Calculated properties

crystal, symmetry, functional, net magnetic moment μ [Bohr magnetons per atom]
CaGe2Zn2, "I4/mmm, #139", DFT (r2SCAN), 0.00
Cu2S3Si, "Imm2, #44", hybrid DFT (HSE06), 0.00
YB2C2, P4/mbm, DFT (r2SCAN), 0.00
Na8S9Sb2, "P-3m1, #164", DFT (r2SCAN), 0.00